First-principles data

- VSnS3Se (P21/m): PBE net magnetic moment 0.14 μB per atom
- hcp Fe (P63/mmc), (0001) surface, 21.1 Å film: SevenNet-l3i5 (machine-learned potential) surface energy 1.98 J/m² [lab value: Fe (α (bcc), Im-3m): mean surface energy = 2.2 J/m²]
- LaSb2 (lanthanum antimonide) (Cmce, orthorhombic): PBE+D3(BJ) (remark: doubtful) density of states within about 0.4 eV of the Fermi level 0.397 states/eV per atom
- Nb3As3I2Br (Cm, monoclinic): PBE mean distance from I to its 2 nearest neighbours 2.829 Å, mean distance from Br to its 2 nearest neighbours 2.658 Å
- CaCl2 (Fm-3m): revPBE calculated band gap 5.01 eV [lab value: CaCl2 (Pnnm): band gap = 10.5 eV (single crystal, XPS and quantum yield)]
- Sc3AlO6 (scandium aluminum oxide) (R3, rhombohedral): SevenNet-0+D3(BJ) (machine-learned potential) volume 10.9 Å³ per atom
- rutile GeO2: PBE+D3 calculated band gap 1.60 eV [lab value: optical gap = 5.35 eV (rutile, direct-allowed transition)]
- Cs2Cd2I5Br (I4/mmm, tetragonal): MACE-MPA-0 (machine-learned potential) shear modulus (Hill average) 8.48 GPa, Young's modulus (Hill average) 22.26 GPa, highest zone-centre vibration of the computed cell 133.7 cm⁻¹, Poisson's ratio (Hill average) 0.313, longitudinal speed of sound in a polycrystal 2.586 km/s, transverse speed of sound in a polycrystal 1.349 km/s
- Cu2InGaSe4 (copper indium gallium selenide) (I-4, tetragonal): PBE+rVV10L calculated gap between filled and empty levels 0.000 eV
- (100) GaPSe4 surface (I-4, tetragonal), 12.0 Å film: HSE06@PBE calculated smallest direct gap 2.262 eV
- GeBiSbTe4 (R3m, rhombohedral), neutral Sb vacancy (V_Sb), 28-atom cell, from the pure elements: MACE-MPA-0 (machine-learned potential) (remark: doubtful: it includes the strain energy of another functional's geometry) formation energy 0.48 eV
- Bi2InSbTe6 (Pm, monoclinic), 2D sheet, 2 layers: r2SCAN+D4 calculated smallest direct gap 0.675 eV